compound; space group; case; measured; method; formation energy per atom [eV per atom]
CaMn2O4; Ama2; -; -; r2SCAN+U+rVV10; -2.45
Rb2AgCoCl6; P4/mmm; -; -; r2SCAN+U+rVV10; -1.41
Mn2InAsTe; I4mm; -; -; r2SCAN+rVV10; -0.34
Sc2Nb3Si4; P21/c; -; -; r2SCAN; -0.87
Y2Se2S; Pmmm; -; -; HSE06; -2.19
Cs2AgFeF6; Fm-3m; -; -; r2SCAN+U; -2.59
CsLaPo2; R3m; -; -; HSEsol; -1.46
Sr2PdSb; Fm-3m; -; -; r2SCAN; -0.82
LiCa2ReH6; Fm-3m; -; -; r2SCAN; -0.57
LiNi2TiO6; R3; -; -; r2SCAN; -1.76
NaLi2As; Fm-3m; -; -; r2SCAN+rVV10; -0.71
UReB3; P63/mmc; -; -; r2SCAN; -0.58
FeW4N6; P-3m1; -; -; r2SCAN; -0.30
AlF2; Amm2; nonmagnetic calculation; -; r2SCAN; -3.08
CuFe2O4; P21/m; -; CuFe2O4 (phase not stated): formation enthalpy = -231.35 kcal/mol (298 K); r2SCAN; -1.37
Li2SCl6; P42/mnm; -; -; r2SCAN+rVV10; -1.03
Nb(BO3)(TeO3); Pc; -; -; HSE06; -2.05
Li3Ni3Ge2; P-4m2; -; -; r2SCAN; -0.33
Cs2BaBr4; Pbam; -; -; r2SCAN+rVV10; -2.23
BaVO3; Pm-3m; -; -; r2SCAN+U; -2.86
NiC4Bi2; P21/m; -; -; r2SCAN+rVV10; 0.07
LaF3; Pmmn; -; LaF3 (hexagonal, P-3c1): formation enthalpy = -1731.8 kJ/mol (298 K); r2SCAN; -4.40
ThBC; Cmcm; -; -; rev-vdW-DF2; -0.50
CuFe2Cr3S8; R-3m; -; -; r2SCAN; -0.76
SrRuO3; Pnma; -; -; PBE; -1.78
Be2MnI6; C2/m; -; -; r2SCAN+U+rVV10; -0.65
TlCuThSe3; Cmcm; -; -; r2SCAN; -1.24
FeRh2Zn; Fm-3m; -; -; r2SCAN; -0.40
orthorhombic perovskite EuVO3; -; -; -; r2SCAN; -3.09
Ca3Mn2FeGe3; Cmme; -; -; r2SCAN; -0.52
Tm2S3; P-1; -; -; r2SCAN; -2.37
MnSc4S5; I4/m; -; -; r2SCAN+rVV10; -1.93